When SrSc₂S₄ [I422, No. 97] is calculated with rev-vdW-DF2, the E_form is -1.90 eV/atom.
When Cd5SeTe4 [Imm2] is calculated with PBEsol+D3(BJ), the reciprocal of the direction-averaged inverse hole effective mass is 0.159 m₀.
We ran PBE0 on pyrite-type SiN₂ (-2.4% biaxial strain parallel to (001)) and found that its calculated smallest direct gap is 8.108 eV.
We ran PBEsol on HfInTe₂ [R3̄m, No. 166] and found that its volume is 31.0 Å^3/atom.
When Hg2MgZn3S6 [Cm] (+4.5% shear strain between [001] and [010]) is calculated with B3LYP, the calculated band gap is 2.09 eV.
When La4SbAs3 [Pm-3m] is calculated with SCAN (remark: doubtful: it includes the strain energy of another functional's geometry), the alloy formation enthalpy from the Fm3̄m parent compounds LaSb and LaAs is 37.16 meV atom⁻¹.
We ran WC on BaY [Cmmm, No. 65] (remark: without LO-TO splitting) and found that its top zone-centre optical mode is 109 cm^-1.
When MnPd2Pb [Fm-3m] is calculated with HSE06, the c44 is 52.51 GPa, the largest single-site spin moment (m_max) is 4.565 μB, the ν_VRH is 0.374, the longitudinal acoustic velocity (polycrystalline average) is 3.662 km s⁻¹, the v_t (polycrystal) is 1.644 km s⁻¹ and the Debye temperature from elastic constants is 212.8 K.
When ordered GaTe₀.₂₅S₀.₇₅ [P3m1, No. 156] is calculated with HSE06+D3(BJ), the volume is 22.8 Å^3/atom.
We ran PBEsol on Ga₃Al₅As₄Bi₄ [R3m, No. 160] and found that its E_form is -0.07 eV/atom.
We ran r²SCAN on Zr₂N₂Se [P6₃/mmc, No. 194] and found that its frequency of the lowest Γ-point optical mode (negative values denote imaginary frequencies) is 71.62 cm^-1.
We ran PBEsol on ordered CdS₀.₈Se₀.₂ [Cm, No. 8] (+1.5% [010] uniaxial strain) (remark: without LO-TO splitting) and found that its top zone-centre optical mode is 290 cm^-1.
We ran HSE06+D3 on Hf₂ZrS₃Se₃ [P3m1, No. 156] (at p = 1 GPa) and found that its calculated band gap is 0.89 eV.
We ran r²SCAN on Mg₂CdZnTeSe₃ [Pmm2, No. 25] and found that its ρ_calc is 4.444 g/cc, its mean nearest-neighbor separation is 2.552 Å, its a is 4.286 Å, its b is 8.522 Å, its lattice parameter c is 6.045 Å and its average nearest-neighbor distance around Te (CN = 4) is 2.703 Å.
We ran PET-OMat-S (machine-learned potential) on PtPdNi₂Si₂ [P4mm, No. 99] and found that its frequency of the lowest Γ-point optical mode (negative values denote imaginary frequencies) is 102.3 cm^-1.
We ran PET-OMat-S (machine-learned potential) on ordered LaP₀.₇₅Sb₀.₂₅ [Cmmm, No. 65] (lattice parameters set to Y₄P₃Sb values) (remark: without LO-TO splitting) and found that its top zone-centre optical mode is 311 cm^-1.
We ran r2SCAN0 on In₂AlBAs₄ [Amm2, No. 38] (+2.25% biaxial strain parallel to (001)) and found that its E_strain is 8.335 meV atom⁻¹ and its half-trace of the in-plane stress tensor (compression negative) is 2.551 GPa.
When FrLiHgS₂ [I4̄m2, No. 119] (under +0.75% shear between [110] and [001]) is calculated with HSE06, the calculated smallest direct gap is 2.062 eV.
When HfNb2O7 [Pa-3] is calculated with PET-OMAD-S+D3(BJ) (machine-learned potential), the polycrystalline shear modulus in the Voigt-Reuss-Hill approximation is 23.05 GPa, the E_VRH is 59.26 GPa, the c11 is 89.90 GPa, the c12 is 24.12 GPa, the c44 is 18.11 GPa and the ν_VRH is 0.285.
We ran rVV10 on LaFBr2 [P63/mmc] (-0.75% uniaxial strain along [11-20]) and found that its volume is 26.9 Å^3/atom.
We ran PBEsol on Cd5NiO6 [C2/m] and found that its frequency of the lowest Γ-point optical mode (negative values denote imaginary frequencies) is 84.91 cm^-1.
When CaC₄O₄ [I4₁/amd, No. 141] is calculated with HSE06, the calculated smallest direct gap is 5.512 eV.
We ran HSE12s+SOC on LaZn₂AlGe [Imm2, No. 44] and found that its electronic density of states near the Fermi level (within about 0.2 eV) is 0.247 states/eV per atom.
We ran rMS-RPBEl on gamma-Ge₃N₄ (-2% [001] uniaxial strain) and found that its calculated band gap is 2.26 eV.
When RhPtCu₂Te₈ [C2/m, No. 12] is calculated with r2SCAN+D3(BJ)-ATM, the electronic density of states near the Fermi level (within about 0.4 eV) is 0.403 states/eV per atom.
When TiMo₃N₄ [P6̄m2, No. 187] is calculated with PET-OMAD-S (machine-learned potential), the E_form is -0.91 eV/atom.
We ran PET-OMat-S (machine-learned potential) on Sr4Zn2SbAsBi2 [Cm] and found that its E_form is -0.77 eV/atom.
We ran PBEsol on PbTe3 [P4/mmm] and found that its E_form is -0.14 eV/atom.
We ran r²SCAN on kesterite-type Cu₂ZnSnS₄ (+3.6% equibiaxial strain in (001), other strain components zero) and found that its mean nearest-neighbor separation is 2.382 Å, its minimum first-shell coordination distance d_min of Sn is 2.479 Å and its distance from Sn to its farthest first-shell neighbor is 2.479 Å.
We ran r²SCAN on LaScIn₂N₄ [Cmmm, No. 65] and found that its electronic density of states near the Fermi level (within about 0.2 eV) is 0.055 states/eV per atom.
We ran HSE06 on Rb2CdF6 [Fm-3m] (remark: doubtful: a missing or small moment may come from starting with too little spin, or none) and found that its electronic density of states near the Fermi level (within about 0.2 eV) is 0.936 states/eV per atom.
We ran r²SCAN on MgHfN2 [I41/amd] (+2.4% uniaxial strain along [100]) and found that its lattice parameter c is 9.052 Å, its ρ_calc is 8.562 g/cc, its mean nearest-neighbor separation is 2.180 Å, its minimum first-shell coordination distance d_min of Hf is 2.171 Å, its distance from Hf to its farthest first-shell neighbor is 2.257 Å and its average strain perpendicular to the loading direction is -0.602 %.